Computed values

Formula  Symmetry  Case  Theory  Remark  Result
Pd8AuSn6  R-3  (0001) surface, 10.9 Å film  r²SCAN  doubtful: it includes the strain energy of another functional's geometry  surface energy per unit area 0.66 J m⁻²
tetragonal ordered Hf0.75Zr0.25C  #123  neutral carbon vacancy defect (VC) (next to 5 Hf and 1 Zr), simulation box of 32 atoms  HSE  -  mean density of states in a window of roughly ±0.4 eV centred on EF 0.144 states/eV per atom
monoclinic ZrMoO5  #15  nitrogen-on-oxygen substitution (NO) (site 2 of 3), with 5% nitrogen  r²SCAN  -  total spin magnetic moment of the cell 1 μB; highest spin moment of any atom 0.738 μB
HfZr6Ti5Fe2Se4  Cm  -  AM05  doubtful: it includes the strain energy of another functional's geometry  enthalpy of formation -0.68 eV/atom
trigonal BaZn2Sb2  #164  -  PET-OMAD-S (machine-learned potential)  -  bulk modulus B0 46 GPa
Sr3HfFe2O9  P-3m1  neutral Sr vacancy (site 2 of 2), 45-atom cell, from the pure elements  HSE  doubtful: it includes the strain energy of another functional's geometry  defect formation enthalpy ΔHf 9.02 eV
Ti4Co3  P63/m  (0001) surface, 6.3 Å film  r²SCAN  -  average nearest-neighbor distance 2.351 angstrom; distance between the top and bottom atomic planes of the slab 4.532 angstrom; shortest interatomic distance 2.304 angstrom
hexagonal Ca2AgAuAs2 (11-20)  #187  slab thickness = 4.4 Å  r²SCAN  -  calculated smallest direct gap 0.931 eV